First-principles data

Within r2SCAN+rVV10, the (011) surface of Sr3Ni2Ga9 (space group Immm) (no spin) is found to have a surface energy of 0.91 J/m2.
InAl4Sb5 (space group I-4) was studied in r2SCAN, where its shear modulus equals 30 GPa and its Young's modulus equals 76 GPa.
the NaGe₃Te₄ (221) surface (space group Cmmm) was studied in r2SCAN+rVV10, where its surface energy equals 0.34 J/m2.
Within r2SCAN+rVV10, cesium lead selenide (Cs₂Pb₂Se₃) (space group I2₁3) is found to have a magnetic moment of 0.00 μB/atom.